Simulation summary

We ran HSE06 on BaSrLa2CoTe2O12 (R3) and found that its ΔHf is -2.31 eV per atom.
We ran PBEsol on Ir1 Ni1 Sr1 Zn1 (#160) and found that its B0 is 83 GPa.